## reaction Ru(hfac)2(CO)2* → Ru(CF3C(O)CC(CF3)O)(hfac)(CO)2* + H* on Ru(0001) precovered with 0.6 hfac per nm², 1.59 nm² cell, hfac: hexafluoroacetylacetonate
rev-vdW-DF2 results
remark: this method missed its lab check on clean surfaces' barriers; any barrier to entering the layer is left out
transition-state energy referenced to the vapor-phase reactant: -2.39 eV

## the reaction SiH2I2* → SiH2I* + I* on Si-terminated tetragonal MoSi2(112) precovered with 2.4 (CH3)3CN per nm², 1.65 nm² cell
rev-vdW-DF2 results
remark: this method missed its lab check on clean surfaces' barriers; any barrier to entering the layer is left out
transition-state energy referenced to the vapor-phase reactant: 0.05 eV

## Mo(N(CH$_3$)$_2$)4* → Mo(CH$_3$NCH$_2$)(N(CH$_3$)$_2$)3* + H* on Mo(321) with 5.4 CH$_3$ nm⁻² preadsorbed, 1.67 nm² of surface per periodic cell
RPBE//rev-vdW-DF2 results
remark: the layer rearranges into a higher form than its reference, and a lower one may exist; the search may have missed a lower arrangement of the layer
transition-state energy referenced to the vapor-phase reactant: 2.84 eV
transition-state energy relative to that on the clean surface, both referenced to the gas phase: 3.21 eV

## the reaction CH3CH2OH* → CH3CHOH* + H* on Ir(111) precovered with 1.9 (Cp) per nm², 1.61 nm² cell
optB88-vdW//rev-vdW-DF2 results
remark: the same calculation in rev-vdW-DF2 missed its lab check on clean surfaces' barriers; the layer has a lower arrangement that the search missed; any barrier to entering the layer is left out
transition-state energy referenced to the vapor-phase reactant: 0.04 eV

## the reaction (CH3)2NNH2* → CH3N(CH2)NH2* + H* on Rh(111) precovered with 1.9 (MeCp) per nm², 1.57 nm² cell
rev-vdW-DF2 results
remark: this method missed its lab check on clean surfaces' barriers; any barrier to entering the layer is left out
transition-state energy referenced to the vapor-phase reactant: -0.55 eV

## SiH$_3$CH$_3$* → SiH$_2$CH$_3$* + H* on Ni/Si-terminated NiSi(111) with 1.9 (Cp) per nm² already adsorbed, 1.54 nm² of surface per periodic cell
rev-vdW-DF2 results
remark: this method missed its lab check on clean surfaces' barriers; any barrier to entering the layer is left out
transition-state energy referenced to the vapor-phase reactant: -0.14 eV